First-principles data

Crystal  Symmetry  System  Theory  Result  measured
strontium selenide (SrSe)  Fm-3m, cubic  in the unit cell of SrTe  GW (G0W0@PBE)  calculated bandgap energy 3.33 eV  unstrained SrSe (NaCl structure, Fm-3m): band gap 3.81 eV (2 K, indirect, X-Gamma)
AlBAs2  Pmm2, orthorhombic  -  HSE06@PBE  calculated direct band gap 0.976 eV  -
Al4YN5  C2/m, monoclinic  -  r2SCAN+D3(BJ)  formation energy -1.44 eV/atom  -
In2EuSiGe  I4mm, tetragonal  -  r2SCAN  highest spin magnetic moment among all atomic sites 6.517 Bohr magnetons  -